## Sc4AsSe2S (space group No. 10)
r²SCAN results
mean Sc Bader volume: 11.2 Å3
mean As Bader volume: 29.1 Å3
mean Se Bader volume: 29.3 Å3
mean S Bader volume: 25.6 Å3

## C4H16Ga2MnN4S4 (space group C2/c)
r2SCAN+rVV10 results
mean N Bader volume: 13.1 Å3
mean H Bader volume: 5.0 Å3
mean Mn Bader volume: 11.3 Å3
mean Ga Bader volume: 12.6 Å3
mean C Bader volume: 7.5 Å3
mean S Bader volume: 31.7 Å3

## Tl2SnS2 (space group No. 14)
r2SCAN+rVV10 results
6s-projected electron count per Tl site in the occupied bands: 1.8
Tl 6s-band center vs. VBM (occupied states): -5.08 eV
6p-projected electron count per Tl site in the occupied bands: 1.1
5s-projected electron count per Sn site in the occupied bands: 1.6
Sn 5s-band center vs. VBM (occupied states): -6.08 eV
5p-projected electron count per Sn site in the occupied bands: 1.8

## ScRhIr2B (space group No. 123)
r²SCAN results
density of states at the Fermi level with spin-orbit coupling: 0.52 per eV per atom
E_coh with spin-orbit coupling: 6.38 eV/atom

## C18H14O (space group No. 2)
HSE06 results
calculated Eg (direct): 2.61 eV
bandgap calculated with spin–orbit coupling (SOC): 2.56 eV

## AgCoIrF6 (space group P-31c)
r2SCAN+U results
mean Ag Bader volume: 20.2 Å3
mean Co Bader volume: 9.5 Å3
mean Ir Bader volume: 14.6 Å3
mean F Bader volume: 14.0 Å3

## K3La2HoTe6 (space group No. 12)
r2SCAN+rVV10 results
mean atomic volume: 37.1 Å³/atom

## NbPd5Cu2 (space group No. 139)
r²SCAN results
ħω_p (intraband, unscreened): 3.53 eV
unscreened plasma energy (minimum over polarisation directions): 3.26 eV
lowest volume plasmon energy Ep: 8.74 eV
plasmonic figure of merit −ε′/ε″ at 633 nm: 0.14
percentage of solar radiation absorbed by an opaque slab: 36 %
visible light transmittance of a 10 nm film: 14 %

## Sr2BiRhO6 (space group No. 12)
r²SCAN results
effective mass mn* for electrons 3° away from [10−1]: 1.0 m_e
b-axis electron effective mass: 1.1 m_e
me* at 23° from the ab-plane normal: 3.0 m_e

## La2SnO2 (space group No. 139)
r²SCAN results
average net Bader charge per La atom: 1.95 e
average net Bader charge per Sn atom: -1.19 e
average net Bader charge per O atom: -1.35 e

## Zr6Fe2Au (space group No. 71)
r²SCAN results
bandgap calculated with spin–orbit coupling (SOC): 0.00 eV

## Mg3WRh4 (space group No. 123)
r²SCAN results
interband imaginary permittivity ε″ at 3 eV: 13
interband imaginary permittivity ε″ at 5 eV: 8.1

## AmTiSiO5 (space group No. 9)
r2SCAN+U shifted to the HSE06 gap results
refractive index at 589 nm nearly parallel to a*: 1.11
nb(589 nm): 1.82
principal index of refraction at λ = 589 nm with vibration direction 4° from c: 2.19

## GdCdSn2 (space group P4/mmm)
r²SCAN results
ρλ along the worst axis: 16.6 ×10⁻¹⁶ Ω m²

## Ti4Ir2N (space group No. 227)
r²SCAN results
calculated band gap: 0.00 eV

## SrYInCl6 (space group No. 163)
r2SCAN+rVV10 results
valence-band hole effective mass within the ab plane: 1.1 m_e
hole mass parallel to the c-axis: 1.0 m_e